DFT results

Ba2Lu2O5 in Ima2, #46, neutral O vacancy (site 3 of 3), supercell size: 36 atoms, reference: pure elements; r2SCAN+D3(BJ); defect formation energy 6.27 eV
Ca2SnBi4 in I4/mmm, neutral Bi vacancy, 28-atom cell, from the pure elements; r2SCAN meta-GGA (remark: doubtful); defect formation energy 0.67 eV
In7AlP4As4 in Pm, #6, neutral In vacancy (site 7 of 7), supercell size: 32 atoms, reference: pure elements; MACE-MPA-0 (machine-learned potential); defect formation energy 2.64 eV
Pb2TiSnO6 in R3, #146, neutral Pb vacancy (site 1 of 2), supercell size: 30 atoms, reference: pure elements; optB88-vdW (remark: doubtful: it includes the strain energy of another functional's geometry); defect formation energy 4.91 eV
NaBa4CuC2O10 in I-42m, #121, neutral C vacancy, supercell size: 36 atoms, reference: pure elements; HSE06 hybrid DFT; defect formation energy 7.02 eV
Mg3La4Zn in P4/mmm, #123, neutral La vacancy (8-fold site), supercell size: 32 atoms, reference: pure elements; r2SCAN meta-GGA; defect formation energy 1.79 eV
UAu2Al2 in Cmme, #67, neutral Au antisite on the U site, supercell size: 30 atoms, reference: pure elements; PBEsol+D4 (remark: not the ground state; doubtful: it includes the strain energy of another functional's geometry); defect formation energy 1.03 eV
CuCd2GaTe4 in I-42m, neutral Cd vacancy, 32-atom cell, from the pure elements; HSE06 hybrid DFT (remark: doubtful: it includes the strain energy of another functional's geometry); defect formation energy 2.77 eV
W3MoSe2Te6 in P3m1, #156, neutral He interstitial defect, supercell size: 36 atoms, reference: pure elements; r2SCAN+rVV10; defect formation energy 0.64 eV
Cu2InAlS2Se2 in C2, neutral Al vacancy, 32-atom cell, from the pure elements; r2SCAN meta-GGA; defect formation energy 3.79 eV
MgCu2In in P63/mmc, #194, neutral Mg antisite on the Cu site, supercell size: 32 atoms, reference: pure elements; DFT (PBEsol); defect formation energy 0.44 eV
In5Ga2AsSb6 in P1, #1, neutral As antisite on the Ga site (next to 4 Sb), supercell size: 28 atoms, reference: pure elements; r2SCAN+D3(BJ)-ATM+SOC (remark: doubtful: it includes the strain energy of another functional's geometry); defect formation energy 1.56 eV
BiInSb2Te6 in P1, #1, neutral Te vacancy (site 3 of 6), supercell size: 30 atoms, reference: pure elements; r2SCAN+D3(BJ); defect formation energy 1.65 eV
BeCdSn2As4 in I-42m, #121, neutral Be vacancy, supercell size: 32 atoms, reference: pure elements; DFT (PBEsol); defect formation energy 1.75 eV
BaSc2Pt2 in I4/mmm, neutral Sc-on-Ba antisite, 25-atom cell, from the pure elements; SG4 (remark: doubtful: it includes the strain energy of another functional's geometry); defect formation energy 0.91 eV
CaIn2Bi in P4/mmm, #123, neutral Ca vacancy, supercell size: 32 atoms, reference: pure elements; r2SCAN+SOC (remark: doubtful: it includes the strain energy of another functional's geometry); defect formation energy 1.95 eV
PuNTe in P4/nmm, #129, neutral N vacancy, supercell size: 24 atoms, reference: pure elements; SevenNet-l3i5 (machine-learned potential) (remark: doubtful: it includes the strain energy of another functional's geometry); defect formation energy 1.44 eV
TaNbRu4Co2 in P4/mmm, #123, neutral Nb antisite on the Ta site, supercell size: 32 atoms, reference: pure elements; HSE06 hybrid DFT (remark: doubtful: it includes the strain energy of another functional's geometry); defect formation energy 0.26 eV
W2SSe3 in Pmm2, #25, neutral W vacancy (site 3 of 4), supercell size: 24 atoms, reference: pure elements; r2SCAN+D3(BJ); defect formation energy 5.62 eV
Ti2TaB6 in P-31m, #162, neutral Ta vacancy, supercell size: 54 atoms, reference: pure elements; PET-OMat-S (machine-learned potential); defect formation energy 3.45 eV
TlGaO2 in Ima2, neutral Ar interstitial, 32-atom cell, from the pure elements; DFT (PBEsol); defect formation energy 3.63 eV
MgGa2HfO6 in R3, #146, neutral O vacancy (site 2 of 2), supercell size: 40 atoms, reference: pure elements; SevenNet-0 (machine-learned potential); defect formation energy 4.92 eV
LaAu2Ge2 in I4/mmm, #139, neutral Au vacancy, supercell size: 25 atoms, reference: pure elements; HSE06 hybrid DFT (remark: doubtful: it includes the strain energy of another functional's geometry); defect formation energy 0.72 eV
CoNi7Ge4 in Pm, #6, neutral Ge vacancy (site 2 of 4), supercell size: 24 atoms, reference: pure elements; DFT-LDA (remark: doubtful: it includes the strain energy of another functional's geometry); defect formation energy 2.64 eV
Hf2ZrS4Se2 in P3m1, neutral S interstitial, 36-atom cell, from the pure elements; r2SCAN meta-GGA (remark: doubtful: it includes the strain energy of another functional's geometry); defect formation energy 1.46 eV
AgAlSe2 in P-4m2, neutral Se vacancy, 32-atom cell, from the pure elements; HSE06 hybrid DFT; defect formation energy 2.66 eV
MgCd5S2Te4 in P1, #1, neutral Te vacancy (site 2 of 4), supercell size: 24 atoms, reference: pure elements; PET-MAD-S 1.6 (machine-learned potential); defect formation energy 2.31 eV
Rb2LaBiSe4 in P2/m, #10, neutral Rb antisite on the La site, supercell size: 32 atoms, reference: pure elements; DFT-LDA (remark: doubtful: it includes the strain energy of another functional's geometry); defect formation energy 5.38 eV
Ta2Pt9Ag in P4/mmm, #123, neutral Ta vacancy, supercell size: 24 atoms, reference: pure elements; DFT (PBEsol); defect formation energy 3.96 eV
BaPtS6 in P-1, #2, neutral S vacancy (next to 1 Pt and 1 S), supercell size: 24 atoms, reference: pure elements; DFT (PBEsol); defect formation energy 1.56 eV
MgPtSn in F-43m, neutral Pt-on-Sn antisite, 24-atom cell, from the pure elements; MS2 (remark: doubtful: it includes the strain energy of another functional's geometry); defect formation energy 1.66 eV
CaPt6B2 in P-31m, #162, neutral Ca self-interstitial, supercell size: 27 atoms, reference: pure elements; DFT (PBEsol); defect formation energy -2.78 eV